MgPbSeS [P1] by PET-MAD-S 1.6 (machine-learned potential) => volume 26.6 Å³/atom